First-principles data

When Ti(CH3CH(CH3)O)4 adsorbed on Al-terminated γ-TiAl(110) is calculated with detailed balance with unit sticking on r2SCAN+rVV10//rev-vdW-DF2 (remark: the same calculation in rev-vdW-DF2 missed its lab check on binding energies; the slab's lower magnetic state isn't used), the log10 k_des (s⁻¹) at 200 °C is -14.4, the log10 k_des (s⁻¹) at 300 °C is -7.8 and the log10 k_des (s⁻¹) at 400 °C is -3.2. We ran detailed balance with unit sticking on optB88-vdW//rev-vdW-DF2 on BH₂OC(CF₃)(CHC(CF₃)(O)) on Rh(211) (remark: the same calculation in rev-vdW-DF2 missed its lab check on binding energies) and found that its log10 k_des (s⁻¹) at 200 °C is -12.4, its log10 k_des (s⁻¹) at 300 °C is -7.0 and its log10 k_des (s⁻¹) at 400 °C is -3.3.